Relaxed structures from a DFT study of interstitial O near the interface of amorphous Al2O3 on amorphous InGaZn4O7

They can include metastable forms and reference structures, such as a clean host or a free molecule. Learned potentials proposed many of the starting structures, and made any amorphous part.

A periodic cell (Al52Ga11In11O156Zn44, charge +2), relaxed in r2SCAN:
274
Lattice="11 0 0 0 11 0 0 0 25.5228" pbc="T T T"
O 2.172 0.306 0.048
Al 3.604 1.349 0.047
Zn 3.543 4.395 0.017
Zn 0.526 1.296 0.174
O 5.498 3.906 0.154
O 8.533 7.745 0.202
Al 10.669 4.567 0.343
Zn 2.235 6.953 0.389
Zn 10.502 7.887 0.379
Zn 5.092 8.64 0.42
Ga 6.626 0.509 0.538
In 7.533 5.813 0.617
O 6.989 9.737 0.645
O 3.214 8.822 0.81
Zn 8.617 2.343 1.409
O 2.986 5.574 1.453
O 6.038 7.179 1.481
O 3.958 1.899 1.7
O 10.406 1.545 1.828
O 7.726 4.024 2.042
O 10.829 4.469 2.137
O 0.905 7.579 2.056
O 6.847 1.421 2.153
In 5.652 3.216 2.221
In 7.763 8.454 2.165
Zn 4.468 6.465 2.362
Zn 1.347 5.678 2.593
O 8.808 6.662 2.649
Zn 2.376 8.857 2.642
Zn 10.749 10.893 2.786
Ga 3.081 0.939 3.032
O 9.548 9.386 3.006
Zn 0.362 2.775 3.112
O 1.708 10.66 3.06
O 4.839 4.814 3.366
Zn 10.485 7.659 3.437
In 8.949 4.817 3.617
O 3.846 7.853 3.639
O 4.468 10.918 3.706
Zn 6.397 0.521 3.8
O 2.153 2.401 3.795
O 7.008 9.567 3.762
Zn 5.2 9.043 4.422
O 1.891 5.443 4.484
O 5.204 2.394 4.579
O 10.226 3.352 4.662
In 3.358 3.843 4.712
O 0.995 8.377 4.724
Ga 8.733 10.023 4.679
O 10.385 0.137 4.806
Zn 5.666 5.881 4.804
O 7.418 5.005 5.093
Zn 2.631 7.244 5.074
Zn 1.184 10.355 5.141
O 9.913 6.308 5.159
O 7.776 0.529 5.382
Zn 4.437 0.746 5.577
O 6.411 7.414 5.651
Zn 9.625 1.659 5.77
In 0.328 4.791 5.856
Ga 8.176 6.867 5.929
O 8.96 8.692 5.97
O 2.608 0.353 6.114
In 6.328 3.361 6.11
O 4.625 4.739 6.129
O 5.081 9.927 6.188
In 10.889 8.004 6.471
O 1.891 3.59 6.689
O 3.395 7.768 6.77
O 8.325 2.788 6.893
Zn 6.72 10.845 6.89
Zn 1.589 1.653 7.003
O 8.746 4.173 6.954
Zn 5.434 8.258 7.225
O 5.687 1.588 7.257
O 0.98 9.523 7.321
Zn 3.043 9.686 7.266
O 0.753 6.313 7.407
O 10.758 1.374 7.548
O 9.987 4.205 7.642
O 8.695 6.799 7.821
Zn 4.726 5.229 7.984
Zn 2.491 6.913 8.215
O 6.41 4.207 8.252
O 6.769 9.632 8.392
Ga 2.096 3.851 8.543
Zn 4.279 1.168 8.578
O 5.542 6.883 8.577
Zn 0.184 10.719 8.554
Zn 6.838 2.442 8.833
Zn 7.257 5.814 8.841
Zn 10.409 5.841 8.804
O 2.613 2.106 8.88
Zn 10.216 2.632 8.874
O 3.924 10.297 8.925
In 8.361 8.538 9.092
O 3.183 5.165 9.151
O 0.537 3.971 9.545
O 9.563 10.158 9.572
O 8.578 2.21 9.944
O 2.404 7.742 9.89
O 5.683 1.391 10.018
Zn 5.722 10.241 10.071
O 1.205 10.966 10.202
O 10.45 7.019 10.306
O 7.549 7.078 10.383
Zn 5.496 7.329 10.44
Ga 8.613 0.409 10.668
In 2.878 9.632 10.687
In 2.112 1.712 10.98
Ga 1.11 7.264 11.069
Zn 3.473 5.119 11.247
O 4.803 8.903 11.302
O 7.264 10.396 11.266
Ga 8.29 3.426 11.415
O 6.531 3.848 11.371
Zn 10.808 10.015 11.383
Ga 5.304 2.422 11.473
O 3.644 3.194 11.503
Zn 0.4 4.416 11.466
O 9.479 4.779 11.645
Zn 8.947 7.008 11.743
O 3.439 0.336 11.856
O 9.895 0.603 11.932
O 4.944 6.164 11.955
O 1.185 8.831 12.023
O 1.701 5.768 12.054
O 0.749 2.682 12.224
O 9.404 8.75 12.581
Zn 6.418 5.292 12.81
O 8.366 2.431 12.981
Zn 4.727 7.865 13.026
Zn 7.712 9.64 12.999
O 5.564 1.587 13.185
Ga 10.196 1.977 13.167
Al 4.058 0.49 13.474
O 8.02 6.253 13.522
Zn 9.654 5.267 13.713
Zn 0.003 8.598 13.665
O 2.982 7.513 13.861
Al 1.963 6.055 14.007
O 0.14 6.653 14.119
O 6.39 8.352 14.075
Ga 7.007 2.332 14.229
Zn 1.578 2.63 14.174
Zn 4.277 3.235 14.154
O 2.7 4.405 14.209
O 6.181 4.053 14.341
O 0.193 1.162 14.397
O 3.175 1.613 14.395
O 10.404 3.671 14.35
O 4.217 9.931 14.355
O 7.197 10.693 14.594
Al 7.593 7.305 14.946
O 1.221 9.578 14.854
Al 2.84 8.866 14.971
Al 5.798 9.768 15.264
Al 0.344 10.949 15.582
O 7.767 1.875 15.834
O 9.116 7.77 15.792
O 1.692 5.986 15.891
Al 8.108 0.165 16.021
O 4.288 5.694 15.994
Al 0.057 6.733 15.979
O 9.679 10.379 15.964
Al 10.695 3.75 16.084
Al 2.863 4.487 16.127
Al 5.857 4.777 16.078
O 1.435 3.242 16.222
O 4.605 3.245 16.176
O 6.778 6.38 16.171
O 10.044 5.386 16.527
O 5.321 0.145 16.559
O 3.173 8.359 16.61
O 6.437 8.905 16.687
O 7.354 4.159 17.01
Al 9.711 8.931 16.994
O 0.861 0.532 17.071
Al 4.822 1.774 17.127
O 0.31 8.159 17.073
O 9.81 2.862 17.252
Al 3.54 6.494 17.444
Al 1.592 1.991 17.519
Al 7.923 2.531 17.574
Al 8.552 5.327 17.558
O 7.718 0.011 17.762
Al 6.427 7.445 17.782
O 3.259 1.521 17.931
O 2.999 4.743 17.902
Al 1.894 8.613 17.853
Al 6.069 10.237 17.996
O 6.143 2.319 18.235
O 5.058 6.49 18.422
O 7.802 6.602 18.534
O 2.438 7.181 18.654
O 9.452 9.414 18.681
O 2.195 10.021 18.831
O 1.074 2.938 18.91
O 8.767 1.899 19.126
Al 10.187 3.059 19.115
O 9.173 4.571 19.11
O 5.923 8.79 19.054
Al 3.303 0.328 19.247
O 5.065 0.115 19.333
Al 8.922 0.133 19.268
Al 2.48 4.179 19.466
Al 5.723 3.097 19.744
O 3.919 3.118 20.088
O 6.459 4.688 20.074
O 1.126 5.281 20.087
Al 5.192 5.924 20.099
O 0.712 8.392 20.139
Al 9.984 8.5 20.083
Al 8.177 5.617 20.165
O 10.654 0.233 20.273
Al 2.015 6.949 20.355
Al 1.17 10.126 20.425
O 9.3 6.999 20.485
O 3.562 5.588 20.645
Al 5.012 8.646 20.578
O 7.728 10.789 20.577
O 2.429 0.416 20.79
Al 6.077 0.343 20.874
O 10.528 3.009 20.952
O 3.284 8.345 20.996
O 5.861 2.062 21.165
O 5.845 7.165 21.195
Al 0.569 4.336 21.433
Al 10.723 1.408 21.683
O 9.515 9.184 21.672
O 5.283 9.977 21.682
Al 4.192 2.635 21.847
O 8.366 5.536 22.043
O 2.192 3.728 22.055
O 1.818 6.636 22.157
Al 9.009 7.286 22.215
Al 8.377 10.468 22.251
O 0.95 10.042 22.361
O 9.214 1.113 22.542
Al 3.278 5.338 22.515
Al 2.336 0.301 22.585
O 3.935 1.143 22.787
O 4.695 4.084 22.808
Al 2.952 8.075 22.769
O 6.818 0.312 23.027
O 1.044 1.59 22.957
O 10.79 4.785 22.977
O 7.616 7.942 23.025
Al 5.956 7.229 23.091
O 4.196 6.836 23.172
Al 8.957 4.552 23.339
O 10.418 7.483 23.307
O 7.541 3.366 23.403
Al 10.602 9.309 23.377
Al 5.055 10.569 23.407
O 3.246 9.844 23.52
Al 7.882 1.648 23.57
Al 0.811 6.345 23.669
Al 1.621 3.247 23.781
O 8.948 9.941 23.926
Al 6.026 4.212 23.977
O 2.265 5.081 24.093
O 5.753 8.87 24.137
O 6.512 5.878 24.203
O 1.925 7.858 24.254
Al 7.677 8.892 24.581
O 3.001 2.728 24.762
Al 2.119 9.561 25.043
O 5.038 0.415 25.11
O 0.374 3.139 25.118
O 9.059 4.721 25.126
O 0.288 9.549 25.096
O 7.994 1.48 25.305
O 0.329 6.129 25.433

A periodic cell (Al52Ga11In11O156Zn44, charge +1, net moment 1 μB), relaxed in r2SCAN:
274
Lattice="11 0 0 0 11 0 0 0 25.5228" pbc="T T T"
O 2.17 0.306 0.025
Zn 3.545 4.393 0.032
Al 3.604 1.345 0.052
Zn 0.524 1.299 0.151
O 5.492 3.89 0.168
O 8.54 7.758 0.184
Al 10.667 4.575 0.329
Zn 2.235 6.946 0.372
Zn 10.502 7.9 0.421
Zn 5.084 8.63 0.399
Ga 6.624 0.505 0.531
In 7.551 5.823 0.65
O 6.985 9.734 0.618
O 3.204 8.817 0.8
Zn 8.62 2.311 1.423
O 2.978 5.582 1.454
O 6.016 7.189 1.465
O 3.963 1.859 1.711
O 10.418 1.52 1.811
O 6.856 1.387 2.149
O 7.728 3.984 2.058
O 10.832 4.465 2.117
O 0.873 7.586 2.082
In 7.749 8.456 2.146
In 5.659 3.187 2.251
Zn 4.461 6.473 2.374
Zn 1.331 5.688 2.589
O 8.733 6.617 2.58
Zn 2.379 8.842 2.639
Zn 10.771 10.859 2.764
O 9.549 9.36 2.962
Ga 3.083 0.914 3.058
Zn 0.371 2.767 3.078
O 1.714 10.631 3.069
O 4.846 4.819 3.353
Zn 10.474 7.652 3.505
In 8.936 4.808 3.615
O 3.822 7.852 3.651
O 6.993 9.586 3.725
Zn 6.373 0.55 3.833
O 2.159 2.394 3.78
O 4.455 10.918 3.777
O 5.291 2.4 4.514
O 1.88 5.433 4.47
Zn 5.226 8.998 4.458
O 10.232 3.316 4.617
Ga 8.714 10.013 4.631
In 3.348 3.841 4.69
O 10.388 0.095 4.772
Zn 5.669 5.845 4.814
O 0.949 8.332 4.816
O 9.915 6.276 5.072
Zn 2.608 7.24 5.092
O 7.473 5.036 5.172
Zn 1.157 10.29 5.195
O 7.783 0.504 5.394
Zn 4.433 0.691 5.647
O 6.365 7.418 5.61
Zn 9.678 1.581 5.76
In 0.292 4.775 5.805
O 8.947 8.645 5.845
Ga 8.138 6.849 5.924
O 2.575 0.325 6.145
In 6.343 3.342 6.108
O 4.593 4.72 6.101
O 5.075 9.857 6.221
In 10.801 7.957 6.576
O 8.428 2.826 6.713
O 1.822 3.573 6.661
O 3.33 7.725 6.818
Zn 6.728 10.787 6.906
Zn 1.557 1.627 7.043
O 9.161 3.919 7.09
O 5.651 1.52 7.199
Zn 5.434 8.21 7.27
O 0.882 9.539 7.346
Zn 2.976 9.638 7.313
O 0.596 6.178 7.448
O 10.707 1.471 7.578
O 8.736 6.874 7.758
Zn 4.736 5.195 7.976
O 6.362 4.098 8.126
Zn 2.386 6.833 8.218
O 6.777 9.586 8.411
Ga 2.054 3.852 8.511
Zn 4.263 1.154 8.568
O 5.643 6.79 8.563
Zn 0.112 10.789 8.582
Zn 9.988 2.855 8.768
O 2.605 2.118 8.862
Zn 6.808 2.433 8.898
Zn 7.373 5.674 8.863
Zn 10.276 5.761 8.949
O 3.9 10.285 8.918
O 3.171 5.148 9.12
In 8.373 8.502 9.178
O 8.846 4.493 9.435
O 0.487 4.013 9.459
O 9.56 10.141 9.622
O 2.356 7.748 9.85
O 8.493 2.044 9.918
O 5.625 1.374 10.021
Zn 5.708 10.212 10.074
O 1.192 10.982 10.207
O 10.429 7.157 10.277
Zn 5.544 7.287 10.426
O 7.548 7.079 10.453
Ga 8.576 0.377 10.72
In 2.86 9.623 10.682
In 2.134 1.712 10.973
Ga 8.392 3.664 11.141
Ga 1.082 7.29 11.062
Zn 3.466 5.131 11.237
O 6.564 3.892 11.316
O 4.773 8.854 11.262
O 7.237 10.32 11.28
Zn 0.417 4.435 11.431
Zn 10.803 10.014 11.395
Ga 5.351 2.471 11.456
O 3.663 3.207 11.506
O 3.45 0.324 11.84
Zn 8.983 6.967 11.779
O 9.593 4.923 11.865
O 9.814 0.516 12.046
O 1.708 5.798 12.046
O 4.942 6.15 11.956
O 1.2 8.845 12.036
O 0.726 2.684 12.164
O 9.413 8.701 12.635
O 8.41 2.606 12.838
Zn 6.461 5.305 12.777
Zn 4.73 7.855 13
Zn 7.732 9.6 13.007
Ga 10.17 2.006 13.12
O 5.603 1.618 13.159
Al 4.084 0.524 13.444
O 7.997 6.249 13.601
Zn 0.018 8.601 13.686
Zn 9.653 5.286 13.818
O 3 7.533 13.876
Al 1.988 6.078 14.028
Ga 7.093 2.416 14.12
Zn 4.288 3.261 14.105
O 6.351 8.341 14.095
Zn 1.555 2.671 14.153
O 2.7 4.427 14.219
O 0.191 6.672 14.199
O 3.173 1.657 14.33
O 6.176 4.075 14.326
O 4.221 9.974 14.344
O 0.185 1.206 14.371
O 10.463 3.688 14.387
O 7.207 10.662 14.587
O 1.236 9.614 14.847
Al 7.568 7.322 14.975
Al 2.855 8.908 14.957
Al 5.792 9.774 15.253
Al 0.355 10.991 15.55
O 7.797 1.901 15.756
O 9.066 7.804 15.835
O 9.699 10.409 15.949
Al 8.125 0.19 15.972
O 4.318 5.7 16.002
O 1.775 6.011 15.962
Al 0.135 6.725 16.036
Al 10.723 3.758 16.109
Al 2.919 4.458 16.141
Al 5.875 4.784 16.06
O 1.462 3.256 16.246
O 4.58 3.256 16.158
O 6.796 6.382 16.221
O 5.32 0.164 16.549
O 10.074 5.404 16.562
O 3.182 8.402 16.602
O 6.398 8.913 16.694
O 7.373 4.156 16.985
Al 9.719 8.963 16.977
O 0.88 0.543 17.052
Al 4.818 1.787 17.104
O 0.319 8.189 17.075
O 9.825 2.854 17.253
Al 3.509 6.501 17.418
Al 1.597 2.001 17.527
Al 7.936 2.526 17.536
Al 8.532 5.364 17.542
O 7.728 0.047 17.723
Al 6.413 7.464 17.795
Al 1.908 8.648 17.838
O 3.266 1.536 17.934
O 3.036 4.736 17.923
Al 6.075 10.257 17.978
O 6.143 2.333 18.206
O 5.022 6.547 18.434
O 7.776 6.608 18.562
O 2.415 7.198 18.637
O 9.454 9.436 18.673
O 2.197 10.041 18.837
O 1.074 2.942 18.924
O 8.757 1.915 19.121
Al 10.178 3.075 19.112
O 9.164 4.585 19.096
O 5.959 8.823 19.07
Al 3.311 0.347 19.25
O 5.072 0.134 19.325
Al 8.925 0.152 19.25
Al 2.487 4.185 19.48
Al 5.725 3.098 19.722
O 3.923 3.108 20.101
O 6.443 4.691 20.058
O 1.12 5.295 20.077
Al 5.18 5.931 20.085
O 0.71 8.411 20.147
Al 9.983 8.51 20.07
Al 8.17 5.628 20.154
O 10.658 0.255 20.269
Al 2.007 6.962 20.342
Al 1.168 10.144 20.424
O 9.317 7 20.477
O 3.556 5.581 20.643
Al 5.023 8.647 20.572
O 7.737 10.805 20.564
O 2.434 0.424 20.794
Al 6.084 0.345 20.86
O 10.515 3.03 20.953
O 3.292 8.343 20.987
O 5.884 2.067 21.152
O 5.841 7.162 21.192
Al 0.554 4.362 21.43
Al 10.725 1.429 21.678
O 9.508 9.193 21.658
O 5.286 9.985 21.671
Al 4.234 2.63 21.847
O 8.35 5.548 22.032
O 2.17 3.755 22.055
O 1.817 6.642 22.15
Al 9.01 7.297 22.201
Al 8.384 10.484 22.239
O 0.944 10.059 22.365
O 9.217 1.127 22.539
Al 3.271 5.337 22.512
Al 2.339 0.311 22.586
O 3.945 1.148 22.784
O 4.694 4.081 22.818
Al 2.957 8.074 22.759
O 6.822 0.319 23.017
O 1.049 1.602 22.953
O 10.771 4.816 22.971
O 7.616 7.941 23.018
Al 5.958 7.222 23.088
O 4.195 6.832 23.169
Al 8.939 4.573 23.337
O 10.417 7.496 23.292
O 7.534 3.375 23.405
Al 10.601 9.314 23.378
Al 5.058 10.569 23.398
O 3.247 9.846 23.507
Al 7.882 1.657 23.567
Al 0.801 6.358 23.662
Al 1.628 3.255 23.777
O 8.948 9.95 23.912
Al 6.021 4.215 23.998
O 2.264 5.088 24.098
O 5.747 8.869 24.119
O 6.513 5.88 24.218
O 1.923 7.864 24.242
Al 7.681 8.894 24.567
O 2.996 2.729 24.774
Al 2.115 9.561 25.032
O 5.037 0.414 25.1
O 0.368 3.146 25.101
O 9.054 4.731 25.124
O 0.286 9.549 25.097
O 7.993 1.48 25.299
O 0.327 6.144 25.43

A periodic cell (Al52Ga11In11O156Zn44, charge +1, net moment 1 μB), relaxed in r2SCAN:
274
Lattice="11 0 0 0 11 0 0 0 25.5228" pbc="T T T"
O 2.169 0.319 0.008
Al 3.611 1.347 0.04
Zn 0.548 1.344 0.15
Zn 3.573 4.384 0.063
O 5.534 3.926 0.189
O 8.569 7.753 0.177
Zn 2.311 6.912 0.302
Zn 5.068 8.644 0.349
Al 10.665 4.597 0.353
Ga 6.634 0.487 0.498
Zn 10.523 7.913 0.463
O 7.004 9.724 0.575
In 7.494 5.798 0.659
O 3.188 8.824 0.778
Zn 8.611 2.27 1.421
O 5.944 7.229 1.399
O 2.984 5.589 1.463
O 3.949 1.872 1.7
O 10.432 1.56 1.805
O 6.841 1.326 2.122
O 7.765 3.896 2.098
In 7.74 8.433 2.103
O 10.835 4.485 2.154
O 0.856 7.629 2.161
In 5.704 3.171 2.284
Zn 4.471 6.49 2.394
O 8.42 6.503 2.526
Zn 1.341 5.735 2.585
Zn 2.417 8.88 2.607
Zn 10.713 10.871 2.68
O 9.558 9.343 2.94
Ga 3.049 0.954 3.037
O 1.664 10.659 3.026
Zn 0.311 2.754 3.182
O 4.902 4.861 3.353
In 9.012 4.821 3.56
O 6.976 9.597 3.645
Zn 10.6 7.793 3.667
O 3.802 7.872 3.655
Zn 6.245 0.569 3.816
O 2.138 2.405 3.814
O 4.35 10.894 3.793
O 5.34 2.426 4.377
Zn 5.327 8.857 4.408
O 1.948 5.492 4.462
Ga 8.671 10.091 4.545
O 10.283 0.246 4.716
O 10.207 3.385 4.734
In 3.396 3.848 4.655
Zn 5.775 5.707 4.881
O 9.927 6.359 4.903
O 0.97 8.441 5.017
Zn 1.058 10.41 5.039
Zn 2.631 7.313 5.137
O 7.486 4.583 5.208
O 7.649 0.484 5.331
O 6.467 7.329 5.53
Zn 4.248 0.381 5.676
In 0.342 4.895 5.755
O 9.023 8.785 5.784
Zn 9.421 1.61 5.904
Ga 8.264 7.071 5.997
O 4.649 4.623 6.103
O 2.399 0.194 6.197
In 6.291 3.016 6.218
O 5.147 9.678 6.156
O 8.082 5.206 6.425
O 1.811 3.599 6.647
In 10.799 8.095 6.788
O 3.336 7.732 6.901
Zn 6.678 10.754 6.898
O 5.311 1.306 7.037
Zn 1.524 1.673 6.969
O 8.116 2.329 7.205
Zn 5.395 8.132 7.274
O 0.617 6.202 7.419
Zn 2.793 9.591 7.476
O 10.7 1.527 7.559
O 9.009 7.196 7.807
O 0.861 9.479 7.786
Zn 4.637 5.053 7.985
O 6.122 3.86 8.242
Zn 2.356 6.799 8.27
O 6.721 9.537 8.415
Zn 9.704 2.913 8.529
Ga 1.941 3.832 8.513
O 5.671 6.659 8.492
Zn 4.206 1.189 8.62
Zn 7.275 5.486 8.625
Zn 0.075 10.96 8.704
Zn 7.017 2.268 8.849
O 2.532 2.114 8.893
Zn 10.23 5.804 8.947
O 3.872 10.287 8.95
O 3.097 5.106 9.136
O 8.766 4.518 9.29
In 8.366 8.578 9.309
O 0.355 4.038 9.388
O 9.536 10.235 9.716
O 2.431 7.686 9.925
O 5.697 1.354 9.96
O 8.593 2.083 10.094
Zn 5.687 10.209 10.075
O 1.178 0.01 10.331
O 10.459 7.155 10.315
Zn 5.578 7.22 10.385
O 7.544 7.077 10.451
In 2.847 9.605 10.716
Ga 8.576 0.421 10.865
In 2.173 1.719 11.027
Ga 8.41 3.72 11.101
Ga 1.1 7.269 11.098
Zn 3.458 5.118 11.231
O 4.8 8.809 11.216
O 6.59 3.917 11.328
O 7.228 10.289 11.282
Ga 5.416 2.477 11.397
Zn 0.408 4.412 11.357
O 3.717 3.195 11.5
Zn 10.797 10.026 11.461
O 3.54 0.308 11.802
O 9.605 4.942 11.826
Zn 8.982 6.947 11.763
O 4.944 6.139 11.936
O 1.705 5.759 12.062
O 1.206 8.835 12.059
O 0.718 2.687 12.161
O 9.752 0.44 12.253
O 9.411 8.673 12.643
Zn 6.473 5.308 12.773
O 8.442 2.665 12.87
Zn 4.748 7.842 12.978
Zn 7.743 9.582 13.028
O 5.658 1.621 13.118
Ga 10.18 2.031 13.162
Al 4.147 0.529 13.416
O 8.01 6.241 13.602
Zn 0.01 8.592 13.71
Zn 9.669 5.283 13.792
O 3.015 7.53 13.864
Al 2.002 6.07 14.027
Ga 7.116 2.437 14.115
Zn 4.316 3.27 14.073
O 6.353 8.328 14.094
Zn 1.583 2.693 14.155
O 2.726 4.427 14.224
O 0.208 6.673 14.21
O 3.204 1.666 14.262
O 6.18 4.084 14.328
O 4.237 9.978 14.326
O 0.228 1.249 14.407
O 10.502 3.718 14.395
O 7.209 10.648 14.591
O 1.246 9.625 14.837
Al 2.865 8.914 14.939
Al 7.579 7.317 14.973
Al 5.794 9.766 15.256
Al 0.373 0.001 15.553
O 7.803 1.9 15.755
O 9.068 7.82 15.827
O 9.714 10.421 15.94
Al 8.133 0.191 15.966
O 4.337 5.699 16.006
O 1.801 6.008 15.967
Al 0.165 6.721 16.045
O 4.583 3.25 16.149
Al 10.748 3.771 16.118
Al 2.951 4.446 16.144
Al 5.891 4.784 16.059
O 6.814 6.381 16.226
O 1.485 3.256 16.253
O 5.324 0.163 16.546
O 10.094 5.415 16.579
O 3.191 8.412 16.587
O 6.395 8.91 16.695
O 7.389 4.157 16.979
Al 9.732 8.971 16.968
O 0.896 0.536 17.065
Al 4.829 1.787 17.103
O 0.333 8.197 17.066
O 9.843 2.858 17.25
Al 3.514 6.501 17.412
Al 1.606 2.001 17.534
Al 7.95 2.529 17.531
Al 8.541 5.37 17.541
O 7.738 0.043 17.716
Al 6.42 7.466 17.797
Al 1.924 8.659 17.828
O 3.276 1.54 17.936
O 3.054 4.737 17.927
Al 6.083 10.259 17.976
O 6.154 2.34 18.201
O 5.025 6.556 18.434
O 7.782 6.609 18.566
O 2.419 7.204 18.628
O 9.47 9.439 18.665
O 2.214 10.044 18.839
O 1.084 2.945 18.927
O 8.769 1.916 19.113
Al 10.188 3.079 19.113
O 9.168 4.583 19.094
O 5.97 8.829 19.07
Al 8.937 0.153 19.243
O 5.085 0.144 19.32
Al 3.323 0.352 19.254
Al 2.495 4.19 19.483
Al 5.731 3.103 19.717
O 3.929 3.111 20.105
O 6.448 4.696 20.056
O 1.125 5.301 20.073
Al 5.185 5.936 20.083
O 0.72 8.417 20.148
Al 9.992 8.509 20.062
Al 8.179 5.627 20.154
O 10.668 0.264 20.265
Al 2.013 6.967 20.336
Al 1.173 10.151 20.422
O 9.335 6.995 20.47
O 3.562 5.586 20.642
Al 5.027 8.653 20.564
O 7.747 10.807 20.554
O 2.438 0.431 20.795
Al 6.098 0.352 20.858
O 10.525 3.041 20.954
O 3.297 8.345 20.978
O 5.897 2.076 21.148
O 5.845 7.169 21.189
Al 0.556 4.379 21.434
O 9.512 9.192 21.646
Al 10.736 1.438 21.678
O 5.282 9.996 21.655
Al 4.253 2.635 21.847
O 8.364 5.55 22.029
O 2.171 3.78 22.066
O 1.819 6.645 22.148
Al 9.021 7.301 22.192
Al 8.395 10.489 22.227
O 0.94 10.076 22.369
O 9.224 1.134 22.526
Al 3.276 5.347 22.514
Al 2.341 0.325 22.587
Al 2.959 8.083 22.748
O 3.95 1.157 22.781
O 4.701 4.087 22.821
O 6.826 0.329 22.995
O 1.056 1.621 22.96
O 10.778 4.828 22.983
O 7.626 7.941 23.011
Al 5.963 7.233 23.078
O 4.197 6.843 23.168
O 10.421 7.502 23.29
O 7.542 3.384 23.407
Al 8.942 4.591 23.353
Al 10.604 9.318 23.382
Al 5.061 10.571 23.382
O 3.245 9.854 23.497
Al 7.889 1.663 23.552
Al 0.798 6.369 23.665
Al 1.64 3.282 23.785
O 8.957 9.957 23.898
Al 6.031 4.223 23.995
O 2.283 5.113 24.115
O 5.747 8.882 24.082
O 6.519 5.888 24.2
O 1.919 7.878 24.227
Al 7.706 8.886 24.559
O 3.017 2.745 24.77
Al 2.105 9.572 25.018
O 5.035 0.409 25.087
O 0.391 3.184 25.117
O 9.055 4.747 25.139
O 0.283 9.552 25.106
O 8.005 1.469 25.279
O 0.349 6.163 25.457
